α-gallium nitride, W interstitial, net magnetization 0 μB (q = +4), 1 μB (q = +3), metastable geometry for q = +4; DD-r2SCAN (remark: such values missed their lab check); vertical emission energy if radiative (electron capture at charge +4) 1.94 eV; vertical photoionization energy (electron release from charge +3) 3.31 eV; vertical emission energy if radiative (hole capture at charge +3) 0.38 eV; vertical photoionization energy (hole release from charge +4) 1.75 eV
second transition state in the aqueous oxidation of the Si-Si bond of Si(SiH3)(OH)2-SiH3 (a cluster model of silicon) by H2O2 with F⁻, 3 further explicit waters, etchant at 1 mol/L, its parts already together, multistep oxidation; at this point: Si-O forms, Si-Si breaks, O-O breaks and 2 H transfers; B3LYP-D4/C-PCM; Si-Si distance (bond to the leaving group) 2.483 Å; magnitude of the imaginary frequency 340 cm-1
clean Si(001)-(2×1) under −3.0% biaxial strain, reaction As (adatom) + Si (top layer) → As (top layer) + Si (adatom) (an adatom's exchange into the top layer), 2.22 nm² surface cell; transition-state theory on r2SCAN+rVV10 (remark: not checked against measurements; a bare dimer is flat rather than buckled in some state); log10 of the rate constant of crossing the barrier in s⁻¹ (400 °C) 4.4; log10 of the rate constant of crossing the barrier in s⁻¹ (600 °C) 6.3; log10 of the rate constant of crossing the barrier in s⁻¹ (800 °C) 7.5; log10 of the rate constant of crossing the barrier in s⁻¹ (1000 °C) 8.4
a-InGaZnO (In:Ga:Zn = 3:1:2), O vacancy holding one H (charge +1); DFT (r2SCAN) (remark: not checked against measurements; a learned potential made the glass; without the cell's charged background, about 0.2 eV higher per unit of positive charge; with the core hole its sign may differ; some sites aren't minima in HSE06; some sites include a lasting rearrangement of the glass); initial-state O 1s binding-energy shift (averaged over the O within 4 Å of the defect, relative to the same atoms without it, mean over 19 sites) 0.07 eV; initial-state O 1s binding-energy shift (averaged over the O within 4 Å of the defect, relative to the same atoms without it, lowest of 19 sites) -0.20 eV; initial-state O 1s binding-energy shift (averaged over the O within 4 Å of the defect, relative to the same atoms without it, highest of 19 sites) 0.23 eV
HF2⁻ attack on a Hf(OH)3-OHf(OH)3 cluster representing HfO2 with Hf–O bond rupture in aqueous medium, 1 M etchant, 2 more waters treated explicitly, bond from the metal to the incoming group forms first; r2SCAN-D4/SMD//B3LYP-D4 (remark: this method missed its lab check; includes the metal's uptake of water; the metal may hold too few waters; forms with a further bridge, which can be much lower, were left out); Gibbs energy of the reactant complex relative to the separated reactants (25 °C) -41.7 kJ/mol; Gibbs energy of the first transition state relative to the separated reactants (Hf-F forms, 25 °C) -26.3 kJ/mol; Gibbs energy of the first intermediate relative to the separated reactants (with the bond whole and a new group other than water on the metal, 25 °C) -102.7 kJ/mol; Gibbs energy of the second transition state relative to the separated reactants (H transfer, 25 °C) -87.0 kJ/mol; Gibbs energy of the second intermediate relative to the separated reactants (with the bond whole and a new group other than water on the metal, 25 °C) -105.6 kJ/mol; Gibbs energy of the third transition state relative to the separated reactants (Hf-F forms, 25 °C) -88.1 kJ/mol
w-aluminum nitride, Ce incorporated on the Al sublattice, +1 charge state, excluding phonon scattering by free carriers, isotropic average; HSE06 (partly with r2SCAN force constants) + T-matrix and Boltzmann transport (remark: the same calculation in r2SCAN missed its lab check on dopants that give free carriers; the defect's scattering is probably a little low); lattice thermal conductivity at 300 K (1e17 defects/cm³) 336 W/(m K); lattice thermal conductivity at 300 K (1e18 defects/cm³) 315 W/(m K); lattice thermal conductivity at 300 K (1e19 defects/cm³) 244 W/(m K); lattice thermal conductivity at 300 K (1e20 defects/cm³) 110 W/(m K); lattice thermal conductivity at 300 K (1e21 defects/cm³) 28.1 W/(m K)
gaseous W(NH2)2⁻, anion of: diamidotungsten; ωB97M-V//ωB97X-D3(BJ); ground-state spin multiplicity 4
zirconium nitride (ZrN) [Fm-3m, #225], Ni diffusion by exchange with a vacancy, on the Zr sublattice, in a pair with one Zr vacancy; optB86b-vdW on r2SCAN geometries (remark: not checked against measurements; activation energies built on it missed their lab check); migration barrier (in all three dimensions) 2.66 eV; top of the highest hop in which the guest moves (above the lowest guest-vacancy pair) 2.66 eV
Σ51 (117)[1-10] symmetric tilt grain boundary in diamond-cubic Ge; DFT (r2SCAN) (remark: from thin grains and few k-points, so it can be tenths of an eV off; may depend on the cell's size); calculated band gap 0.54 eV
a free-standing (001) film of 6 cation layers cut from polar orthorhombic (Pca21) ZrO2, polar axis c, with 1 × (NH2⁻ added on the positive face and H⁺ added on the negative face) per 27 Å² cell; r2SCAN+rVV10 (remark: not checked against measurements); change from the bulk in the spacing between cation layers 1 and 2 (counted from the polarization's positive face) -4.7 %; change from the bulk in the spacing between cation layers 2 and 3 (counted from the polarization's positive face) -0.8 %; change from the bulk in the spacing between cation layers 3 and 4 (counted from the polarization's positive face) -0.7 %; change from the bulk in the spacing between cation layers 4 and 5 (counted from the polarization's positive face) 0.4 %; change from the bulk in the spacing between cation layers 5 and 6 (counted from the polarization's positive face) -1.3 %
polar orthorhombic (Pca21) HfO2 with Ba on 6.25% of the cation sites and Mo on 6.25% of the cation sites, no applied stress, random alloy modelled by one Hf28Ba2Mo2O64 SQS, single-domain, axis convention: 1 the longest axis, 3 parallel to P on the fluorite-referenced branch; r2SCAN+rVV10 (remark: not checked against measurements; uncertain, as one strain is very soft); piezoelectric constant d33 -4.0 pm/V; piezoelectric constant d31 -13.0 pm/V; piezoelectric constant d32 -0.4 pm/V; piezoelectric constant d15 -4.2 pm/V; piezoelectric constant d24 8.7 pm/V
calcium fluoride (CaF2) [Fm-3m, #225], O incorporated on the F sublattice, ground-state configuration in each charge state; DFT (r2SCAN) (remark: not checked against measurements); relaxation volume (charge -1, Fermi level at the valence band top) 5.5 Å³; relaxation volume (charge -1, Fermi level at the conduction band bottom) -5.3 Å³; slope of the formation energy with tensile biaxial strain in the (001) plane (charge -1, Fermi level at the valence band top) -44 meV/%; slope of the formation energy with tensile strain under uniaxial stress along [110] (charge -1, Fermi level at the valence band top) -12 meV/%
Y4PdGa12 [Im-3m], r2SCAN structure; HSE06 + Boltzmann transport with a constant mean free path (remark: the same calculation in r2SCAN missed its lab check); ordinary weak-field Hall coefficient at 295 K (negative if electron-like) 7.32 ×10⁻¹⁰ m³/C
C [Fd-3m], O on C's site, in its lowest form at each charge; DFT (r2SCAN) (remark: the spin is unsure); relaxation volume (charge 0) 4.3 Å³; slope of the formation energy with tensile biaxial strain in the (001) plane (charge 0, minimum over orientations) -271 meV/%; slope of the formation energy with tensile biaxial strain in the (001) plane (charge 0, maximum over orientations) -102 meV/%; slope of the formation energy with tensile strain under uniaxial stress along [110] (charge 0, minimum over orientations) -155 meV/%; slope of the formation energy with tensile strain under uniaxial stress along [110] (charge 0, maximum over orientations) 54 meV/%
CH3N(CH3)CH2C(CH3)O(ads) → CH3N(CH3)CH2C(CH2)O(ads) + H(ads) on the Cu(111) surface; RPBE//rev-vdW-DF2 (remark: the reactant is unbound in this method, so this means little); activation barrier from the adsorbed reactant 1.22 eV
a shorted capacitor of wurtzite Ga0.67Sc0.33N (0001) between N-ended WN(0001) electrodes, 8 cation planes thick, ordered alloy with zigzag chains of the rarer cation, NiAs-type WN strained to fit the film, abrupt single-domain model; r2SCAN+rVV10 (remark: not checked against measurements; an electrode reconstructed); out-of-plane electric field in the film (negative if it opposes the polarization) -2.6 MV/cm